Simulation summary

Compound; Space group; System; Theory; Nearest-neighbour Ag–P distance, charge state 0 [Å]; Magnitude of the Ag displacement from its lattice site for defect charge 0 [Å]; Nearest-neighbour Ag–P distance, charge state -1 [Å]; Magnitude of the Ag displacement from its lattice site for defect charge -1 [Å]; Nearest-neighbour Ag–P distance, charge state -2 [Å]; Magnitude of the Ag displacement from its lattice site for defect charge -2 [Å]
zinc-blende GaP; F-43m; Ag on Ga's site; r2SCAN meta-GGA; 2.41; 0.05; 2.40; 0.03; 2.39; 0.03